Ni substituting for Rh at the Σ5 (310)[001] symmetric tilt grain boundary in RhAl with the CsCl structure, one solute atom per 0.84 nm² / RPBE (remark: not checked against measurements) / solute-induced change in the work of separation per solute atom in the Rice-Wang model, lowest-energy site on either fracture surface (negative = embrittling) 0.16 eV
bilayer of a-SiO₂ on top of a-InGaZnO₄, Zn atom (bonded to 3 O at 1.90 to 2.07 Å and 1 N at 2.00 Å; bonded to the added N; 1.1 Å into the amorphous InGaZnO4 from the interface) at an O vacancy with added N (charge -1; at the interface) in a stack / HSE06 ΔSCF (remark: atoms' shifts narrowly missed their lab check; one small model of the interface; includes a wider rearrangement of the stack) / Zn 2p binding energy shift relative to the average inside the defect-free amorphous InGaZnO₄ -0.48 eV
sapphire (aluminum(III) oxide), La_Al–Hf_Al, charge 0, spin 1/2, about C3 symmetry, nucleus: La with 9 O at 2.16 to 2.98 Å, part of the defect, 3.0 Å from the atom with the most spin / r2SCAN on HSE06 geometries (remark: hardly checked against measurements for such a metal; the isotropic part lacks core polarization) / ¹³⁹La Fermi contact hyperfine coupling 44.4 MHz / lanthanum-139 axial hyperfine parameter b (with A∥ = a + 2b) 5.87 MHz
trigonal intermetallic Pd₂Al₃ (No. 164) / RPBE on rescaled r2SCAN geometries (remark: not checked against measurements) / bulk Sharvin conductance per unit area in the [11̄00] direction at 300 K 0.560 ×10¹⁵ S/m²
Σ3 asymmetric tilt boundary between the (110) and (114) grains of rock-salt HfN, tilted about [11̄0] / LAK + Landauer transport (remark: the same calculation in r2SCAN missed its lab check on pure metals' clean boundaries; may include another fault beside the boundary; a lower structure may exist) / RA product 1.91 fΩ m² / average probability that an electron coming from the (110) grain is reflected 68.8 % / average probability that an electron coming from the (114) grain is reflected 67.6 % / area-normalized Landauer conductance 0.3578 ×10¹⁵ S/m²
crystalline SiO₂ in the α-cristobalite form, (101) face, with 4.9 F atoms/nm², ligand transfer F* + HCOOH → HCOO* + HF, which hands HCOO to a top Si atom (originally bonded to 3 O and 1 F), 1.63 nm² cell / transition-state theory on rev-vdW-DF2//r2SCAN+rVV10 (remark: r2SCAN+rVV10 missed its lab check on barriers; the products lie above the transition state) / log10(rate/s⁻¹) per free site, from the gas at 1 Torr and 150 °C -4.6 / log10(rate/s⁻¹) per free site, from the gas at 1 Torr and 250 °C -3.6 / log10(rate/s⁻¹) per free site, from the gas at 1 Torr and 350 °C -2.9 / log10 of the surface reaction rate constant in s⁻¹ at 150 °C, from the adsorbed state 2.6 / log10 of the surface reaction rate constant in s⁻¹ at 250 °C, from the adsorbed state 4.2 / log10 of the surface reaction rate constant in s⁻¹ at 350 °C, from the adsorbed state 5.3
bilayer of GaSe-type GaInS2 (S-In-Ga-S from the bottom) on SnS2 in AbC AccA stacking, sites lettered from the bottom, anions in capitals, strained to a common lattice / rev-vdW-DF2 (remark: not checked against measurements) / valence band edge E_v relative to the vacuum above the top surface -6.254 eV / conduction band edge with respect to the vacuum level above the slab -5.091 eV
zinc blende AlN co-doped with 16.7% Ga and 16.7% Lu on the cation sites, stress-free, one quasi-random Al32Ga8Lu8N48 cell / HSE06 on r2SCAN+rVV10 geometries (remark: not checked against measurements) / valence band offset relative to the wurtzite phase (anion-aligned) -0.12 eV / conduction band minimum relative to that of the wurtzite phase, anion-aligned -0.32 eV
wurtzite AlN with 25% Be and 25% Ge on the cation sublattice, stress-free, one quasi-random Al24Be12Ge12N48 cell / r2SCAN+rVV10 / mean u parameter 0.3783
the reaction Ru(CH3)Cp(CO)2* + O* → Ru(CH2)Cp(CO)2* + OH* on Ru(0001) precovered with 10.1 O per nm², 1.59 nm² cell / harmonic transition-state theory on rev-vdW-DF2 (remark: this method missed its lab check on clean surfaces' barriers; the barrier may be too high, as the path starts above the reactants' lowest state; may be too fast, as any rise to the separated fragments isn't counted) / log10 of the forward rate coefficient in s⁻¹ per surface site at 200 °C, for unit coverages of the reactants -3.1 / log10 of the forward rate coefficient in s⁻¹ per surface site at 300 °C, for unit coverages of the reactants 0.1 / log10 of the forward rate coefficient in s⁻¹ per surface site at 400 °C, for unit coverages of the reactants 2.4
reactant adduct in the vapor-phase protolysis step SiBr₃OH + H₂O → SiBr₂(OH)₂ + HBr, singlet / PW6B95-D3(BJ)//ωB97X-D3(BJ) (remark: not checked against measurements) / enthalpy at 298 K with respect to the infinitely separated reactants -30.0 kJ mol⁻¹
clean copper (100) surface, ordered monolayer of the alcohol C12H26O (R-OH → RO* + ½ H2, R = dodecyl), 3.94 molecules per nm², 1 per cell / rev-vdW-DF2 / n(gauche) for the tail bonds 0 per cell / number of adsorbate–surface bonds averaged over the molecules 2 per molecule / mean O_ads–Cu_surf bond length 1.97 Å
non-crystalline In–Ga–Zn oxide with [In]:[Ga]:[Zn] = 2:1:1, O atom (bonded to 1 Ga and 2 Zn; 3.40 Å from the defect) at interstitial H (charge -1; as a hydroxyl; nearest metals Zn at 2.6 Å, In at 2.7 Å, In at 3.0 Å, In at 3.1 Å and In at 3.1 Å) / r2SCAN meta-GGA (remark: such values missed their lab check; a learned potential made the glass; metals trap two of the electrons, and in HSE06 such forms are almost never as stable as charge +1; includes a lasting rearrangement of the glass) / ¹⁷O QCC (C_Q) 5.32 MHz / asymmetry parameter of the nuclear quadrupole interaction 0.37
OH/H-terminated AlN(101̄0) (one OH on each top-layer Al, one H on each top-layer N), O atom (bonded to Mo; one of 2 alike) of intact adsorbed MoO2Cl2, coverage 1.08 per nm² / r2SCAN ΔSCF on r2SCAN+rVV10 geometries (remark: its lab check passed, but had no case like this; the surface is metastable, as it has a lower form) / binding energy E_b of the oxygen 1s level with respect to the vacuum level of the surface without adsorbates (calibrated to one measured line) 535.76 eV
orthorhombic antipolar Hf₀.₅Zr₀.₅O₂ (space group No. 61, Pbca) containing gadolinium on 12.5% of its cation sites and charge-balancing oxygen vacancies on 3.12% of its O sites, clamped to the polar phase's (111) plane at +2% biaxial strain, in its own lowest orientation, one quasi-random Hf14Zr14Gd4O62 cell / HSE06 on r2SCAN+rVV10 geometries (remark: not checked against measurements; the polar phase is strongly distorted; 4f levels left out) / top of the occupied states relative to that of the polar orthorhombic Pca2_1 film, anion-aligned -0.08 eV / anion-aligned conduction band edge, with the polar Pca21 film's conduction band edge as zero 0.02 eV
surface-hydroxylated m-ZrO₂(1̄11) (4.5 OH_br/nm²), N atom (bonded to 2 C, and to Zr of the surface) of intact adsorbed imidazole, coverage 0.75 per nm² / r2SCAN+rVV10 / shortest N-C bond distance 1.32 Å / longest N-C bond distance 1.38 Å / N–Zr bond length to the surface 2.40 Å / perpendicular height above the outermost heavy atom of the adsorbate-free substrate 0.8 Å
gaseous Zr(OiPr), name: isopropoxozirconium / binary-encounter-Bethe (BEB) theory on G0W0 levels//ωB97X-D3(BJ) (remark: not checked against measurements) / electron-impact total ionization cross section (TICS) at 8 eV 1.77 Å² / electron-impact total ionization cross section (TICS) at 10 eV 3.36 Å² / electron-impact total ionization cross section (TICS) at 12 eV 4.67 Å² / electron-impact total ionization cross section (TICS) at 15 eV 6.68 Å² / electron-impact total ionization cross section (TICS) at 20 eV 10.1 Å² / electron-impact total ionization cross section (TICS) at 30 eV 14.3 Å²
CH₂NCH_ads on platinum (111) / rev-vdW-DF2 / minimum adsorbate–surface C–Pt distance 2.05 Å / minimum adsorbate–surface N–Pt distance 2.04 Å / longest intra-adsorbate C-H bond length 1.10 Å / longest intra-adsorbate C-N bond length 1.42 Å
otherwise H-passivated Si(001)-(2×1) surface, band of the bend of SiH bonded to three Si (4 modes per cell) at the reacting site after the step Cl* + H* → HCl(g) (with one atom from each of two neighbouring top atoms that aren't dimerised (SiH-Cl and SiH-H); each site atom also has an outer H), 2.4 nm² cell / r2SCAN+rVV10 (remark: not checked against measurements; the product may have lower forms) / infrared intensity per cell for polarization perpendicular to the surface 0.4 km/mol
cubic boron nitride (BN) (No. 216), Vac_N–Be_B, in its lowest form at each charge / HSE06 hybrid DFT (remark: not checked against measurements) / ε(+/2+) − E_v 1.01 eV / pressure coefficient of ε(+2/+1) − E_V -17 meV/GPa / pressure dependence of the (+2/+1) level depth below E_C, d(E_C − E_T)/dP 20 meV/GPa
step Mo((CH₃)₃CN)2(N(CH₃)₂)2* ⟶ Mo((CH₃)₃CN)2(CH₃NCH₂)(N(CH₃)₂)* + H* over Mo(110) bearing 4.6 × 10¹⁴ CN cm⁻², 1.75 nm² cell / harmonic transition-state theory on rev-vdW-DF2 (remark: this method missed its lab check on clean surfaces' barriers; the layer rearranges into a higher form than its reference, and a lower one may exist; the surface itself rearranges) / 300 °C reverse rate constant per site at unit coverages, log10(k/s⁻¹) 3.1
amorphous InGaZnO₄ surface with 6.9 OH groups per nm², band of the antisymmetric Si-O stretch of O bonded to Ga and Si (mixed with the Ga-O stretch of O bonded to Ga and Si; one mode per cell) at the reacting site after the step O-H* + O-SiH2(NHtBu)* → (O)2SiH2* + tBuNH2 (earlier: SiH2(NHtBu)2 binds at O-H and loses NHtBu as tBuNH2), 1.2 nm² cell / r2SCAN+rVV10 (remark: not checked against measurements; one small patch, and a learned potential made the glass; the product may have lower forms) / infrared intensity per cell for polarization perpendicular to the surface 0.5 km/mol
HI adsorbed on Ir(111) precovered with 13.6 F per nm², 1.03 nm² cell / rev-vdW-DF2 (remark: an adsorbed state may be short-lived) / minimum adsorbate–surface I–Ir distance 2.67 Å / adsorbate I–H bond length 1.65 Å
MoF₆ adsorbate on a bare hexagonal La₂O₃(0001) slab, coverage 0.83 per nm², reacted: split into MoOF5 (with O from the surface, on La) and F (on La), 1 Mo-F bond opened / RPBE-D3//r2SCAN+rVV10 (remark: not checked against measurements; other products may be lower) / E_ads for reactive adsorption from the gas phase (negative if exothermic) -3.42 eV
amorphous In-Zn-O with In:Zn = 5:1, O atom (bonded to 4 In; 3.75 Å from the defect) at interstitial H (charge +1; as a hydroxyl; nearest metals In at 2.4 Å, In at 2.6 Å, Zn at 2.8 Å, In at 2.8 Å and In at 2.8 Å) / LAK on r2SCAN geometries (remark: such values missed their lab check; a learned potential made the glass; the sign means little, as η is near 1) / ¹⁷O QCC (C_Q) -1.78 MHz
amorphous In-Ga-Zn oxide (In:Ga:Zn = 1:4:1), O atom (neighbours Zn at 1.92 Å (which has 3 O), In at 1.99 Å (5 O), In at 2.15 Å (6 O); 2.84 Å from the defect) at interstitial H (charge -1; as H on metal; nearest metals Zn at 1.7 Å, Zn at 1.7 Å, Ga at 2.6 Å, Ga at 3.1 Å and In at 3.3 Å) / r2SCAN meta-GGA (remark: such values missed their lab check; a learned potential made the glass; usually not the lowest form at this charge) / ¹⁷O QCC (C_Q) 4.67 MHz / asymmetry parameter of the nuclear quadrupole interaction 0.80
ZrC (Fm-3m), Re migration by the vacancy mechanism, on Zr's site, paired with a vacancy of Zr / RPBE on r2SCAN geometries (remark: the same calculation in r2SCAN missed its lab check; a lower path may be missing) / E_a for diffusion at constant c_v 3.68 eV
ferroelectric orthorhombic hafnium(IV) oxide, Ti_Hf–Si_Hf, charge +1, spin 1/2, about C1 symmetry, nucleus: Hf with 7 O at 2.00 to 2.47 Å, 2.47 Å from the atom with the most spin / PBEsol on HSE06 geometries (remark: a lower, rearranged state exists; the electron may be partly the host's own) / integrated spin magnetization in the atom's Voronoi volume -0.004 electrons
atomic P adsorbed on Al/Cu-terminated η2-CuAl(001) (axes b < c < a) / rev-vdW-DF2 / minimum adsorbate–surface P–Al distance 2.46 Å / minimum adsorbate–surface P–Cu distance 2.51 Å
bond cleavage in CH₃OH* yielding CH₂OH* and H* on the (111) facet of Rh after preadsorption of 1.9 C5H4Et per nm², 1.57 nm² cell / optB88-vdW//rev-vdW-DF2 (remark: the same calculation in rev-vdW-DF2 missed its lab check on clean surfaces' barriers; it binds differently on the clean surface; the clean surface's cell may differ in width) / transition-state energy relative to that on the clean surface, both referenced to the gas phase 0.24 eV
HfSiO4 (I41/amd), interstitial Pd / HSE06 hybrid DFT / r_min(Pd–Si), charge state q = -4 2.31 Å
diamond (carbon), O_C–N_C, charge -1, Cs symmetry / RPBE at r2SCAN's lattice / average distance between the defect O atom and 2 neighboring C atoms 1.383 Å / average distance between the defect N atom and 3 neighboring C atoms 1.447 Å